Q: What does DFT-PBEsol give for Σ3 (111)[1-10] symmetric tilt grain boundary of CsCl-structured RuAl with substitutional Mo on Al sites (solute concentration per unit boundary area: 1.62 nm⁻²) (remark: not checked against measurements; the solute's site lies off the boundary plane)?
A: The segregation energy from the same sort of site in bulk RuAl (negative if bound) (most stable site) is 0.45 eV.